compound & symmetry & system & theory & remark & specific surface energy [J/m2] \\
\hline
BaMgZnGa2 & I-4m2 & (100) surface, 4.5 Å film & PBEsol & - & 0.8 \\
SrMg2PtIn & I4mm & (100) surface, 8.7 Å film & r2SCAN & - & 0.8 \\
InGaAlP$_3$ & Cmc2$_1$ & (110) face, 11.6 Å thick film & HISS & doubtful: it includes the strain energy of another functional's geometry & 0.8 \\
Sc$_4$AsSe$_4$ & I4/m & (001) face, 5.4 Å thick film & PBEsol & - & 0.5 \\
TaNb$_{10}$ & C2/m & (100) face, 16.2 Å thick film & PBEsol & - & 2.5 \\
Fe$_5$Si & Cmmm & (010) face, 17.7 Å thick film & N12 & doubtful: it includes the strain energy of another functional's geometry & 3.0 \\
HgZn$_2$Te$_3$ & Imm2 & (010) face, 19.7 Å thick film & PBEsol & - & 0.3 \\
Pd$_3$Se$_2$ & Cmcm & (100) face, 3.6 Å thick film & HISS & doubtful: it includes the strain energy of another functional's geometry & 0.1 \\
ordered Mg$_{0.4}$Zn$_{0.6}$Se & I$\bar{4}$m2 & (100) face, 8.1 Å thick film & PBEsol & - & 0.4 \\
CsVMo$_2$O$_8$ & P$\bar{3}$m1 & (10$\bar{1}$0) face, 9.8 Å thick film & LDA & doubtful: it includes the strain energy of another functional's geometry & 1.1 \\
W$_5$RuIr$_4$ & P4/mmm & (110) face, 7.8 Å thick film & PET-OMat-S (machine-learned potential) & - & 3.2 \\
CaMgIn & Pnma & (001) face, 8.7 Å thick film & r2SCAN+SOC & doubtful: it includes the strain energy of another functional's geometry & 0.8 \\
Rh$_4$Ni & I4/m & (101) face, 9.4 Å thick film & PET-OMat-S (machine-learned potential) & - & 2.5 \\
In$_2$Ga$_3$As$_2$Sb$_3$ & Imm2 & (100) face, 4.3 Å thick film & PET-OMAD-S+D3(BJ) (machine-learned potential) & - & 0.7 \\
Mg$_4$Pd$_2$GaAl & P$\bar{6}$m2 & (11$\bar{2}$0) face, 8.8 Å thick film & r2SCAN & - & 1.2 \\
NaO (sodium peroxide) & Immm & (010) face, 4.8 Å thick film & r2SCAN+rVV10 & - & 0.6 \\
Zr$_2$Ni$_3$CuGa$_2$ & P3m1 & (11$\bar{2}$0) face, 8.2 Å thick film & r2SCAN+rVV10 & doubtful: it includes the strain energy of another functional's geometry & 2.3 \\
Mo4BSi & P4/mcc & (110) surface, 8.1 Å film & r2SCAN+SOC & - & 2.9 \\
La$_3$Cu & Imm2 & (100) face, 7.2 Å thick film & BEEF-vdW & doubtful: it includes the strain energy of another functional's geometry & 0.9 \\
FeNi$_2$ & I4/mmm & (110) face, 8.7 Å thick film & EAM (force field) & - & 1.9 \\
Ta$_3$Al & Cmcm & (010) face, 14.2 Å thick film & HSE06 & doubtful: it includes the strain energy of another functional's geometry & 2.9 \\
TiSbTe & Immm & (001) face, 12.9 Å thick film & PET-MAD-S 1.6 (machine-learned potential) & - & 1.4 \\
Ba$_3$SiCl$_2$ & Immm & (100) face, 11.7 Å thick film & mBEEF & doubtful: it includes the strain energy of another functional's geometry & 0.6 \\
GdScGe & I4/mmm & (100) face, 8.4 Å thick film & PBEsol & - & 1.3 \\
ThFe$_2$Ge$_2$ & I4/mmm & (101) face, 11.3 Å thick film & rVV10 & doubtful: it includes the strain energy of another functional's geometry & 1.8 \\
La2NiGa10 & I4/mmm & (101) surface, 12.7 Å film & vdW-DF3-opt1 & doubtful: it includes the strain energy of another functional's geometry & 1.0 \\
TiFe$_2$Al$_5$ & I4/mmm & (100) face, 3.9 Å thick film & EAM (force field) & - & 1.2 \\
vacancy-ordered double perovskite potassium hexachlorotitanate & - & (111) face, 11.2 Å thick film & HISS & doubtful: it includes the strain energy of another functional's geometry & 0.1 \\
Pd4AgO8 & C2/m & (110) surface, 10.4 Å film & r2SCAN+rVV10 & doubtful: it includes the strain energy of another functional's geometry & 1.2 \\
Mn$_2$Rh$_3$Sb & P$\bar{3}$m1 & (10$\bar{1}$0) face, 11.3 Å thick film & SevenNet-0 (machine-learned potential) & - & 1.6 \\
MoAs (molybdenum monoarsenide) & P$\bar{6}$m2 & (11$\bar{2}$0) face, 6.6 Å thick film & PET-MAD-S 1.6 (machine-learned potential) & - & 1.8 \\
Ag4SnSb & P4/mmm & (110) surface, 7.8 Å film & r2SCAN & - & 0.4 \\